zincblende cadmium(II) telluride (space group F-43m) by r²SCAN → hole mass (harmonic mean over directions) 0.206 m_e [lab value: hole mass = 0.66 m_e (zincblende)]
BaAg2ZrTe4 (space group Cmm2) by PBE → hole mass (harmonic mean over directions) 0.570 m_e
MgCd3S4 (space group R3m), +2.4% uniaxial deformation along [0001] by PBE (remark: doubtful: the differences between the cells may be largely numerical noise or rounding) → hole mass (harmonic mean over directions) 0.424 m_e
WO3 (space group Pm-3m), -3% uniaxial strain along [110], other dimensions held by r²SCAN (remark: doubtful) → hole mass (harmonic mean over directions) 1.629 m_e
h-boron nitride, -1.6% uniaxial deformation along [1-100] by rev-vdW-DF2 (remark: doubtful) → hole mass (harmonic mean over directions) 1.141 m_e
GaAlO3 (space group Cm), +2.25% (001) biaxial strain by PBE+D2 (remark: doubtful) → hole mass (harmonic mean over directions) 5.003 m_e
anatase-type zirconium(IV) oxide by vdW-DF2 → hole mass (harmonic mean over directions) 1.978 m_e
cubic diamond (carbon), -3% (001) biaxial strain by PBE+D3 → hole mass (harmonic mean over directions) 0.330 m_e, energy relative to the unstrained cell 39.05 meV/atom, mean in-plane stress, positive in tension -38.75 GPa [lab value: C (diamond, Fd-3m): hole mass = 1.1 m_e (single crystal, effective mass from Hall data, natural p-type, Hall measurements)]
In3AlO6 (space group R3), +3% shear strain between [11-20] and [0001] by PBE (remark: doubtful) → hole mass (harmonic mean over directions) 2.509 m_e
NaNbCl6, sheet by r²SCAN (remark: doubtful) → hole mass (harmonic mean over directions) 3.907 m_e
cubic perovskite calcium metastannate by GLLB-SC (remark: doubtful) → hole mass (harmonic mean over directions) 1.153 m_e
ScGe2SbS5 (space group P3m1) by LDA → hole mass (harmonic mean over directions) 0.499 m_e
defect chalcopyrite cadmium gallium telluride (space group I-4) by LDA → hole mass (harmonic mean over directions) 0.192 m_e
Rb2Ni3S4 (space group Fmmm), -1.5% uniaxial strain along [010] by PBEsol (remark: doubtful) → hole mass (harmonic mean over directions) 1.987 m_e
Li2NbBiO6 (space group R3) by PBEsol → hole mass (harmonic mean over directions) 2.101 m_e
γ-trisilicon tetranitride (space group Fd-3m), -0.75% (001) biaxial strain by r²SCAN+D3(BJ) (remark: doubtful) → hole mass (harmonic mean over directions) 0.865 m_e
SnSi9 (space group Imm2) by PBE → hole mass (harmonic mean over directions) 0.270 m_e
TlY2CuS4 (space group Cmcm) by PBEsol → hole mass (harmonic mean over directions) 0.662 m_e, shear modulus (Hill average) 31.07 GPa, Young's modulus (Hill average) 79.93 GPa
marcasite-type RuP2 (space group Pnnm) by LDA (remark: doubtful) → hole mass (harmonic mean over directions) 0.256 m_e
HfMoO5 (space group Pm), +0.75% (001) biaxial strain by PBEsol → hole mass (harmonic mean over directions) 1.993 m_e, energy relative to the unstrained cell 1.027 meV/atom, mean in-plane stress, positive in tension 1.954 GPa
B4 magnesium monoxide by r²SCAN+D4 → hole mass (harmonic mean over directions) 1.083 m_e
CdVAsO6 (space group P-1) by PBEsol (remark: doubtful) → hole mass (harmonic mean over directions) 1.289 m_e
lanthanum orthoniobate (space group P-4m2), P = 12 GPa by PBE → hole mass (harmonic mean over directions) 1.813 m_e
Ga2Al3AsSb4 (space group Imm2) by PBE → hole mass (harmonic mean over directions) 0.090 m_e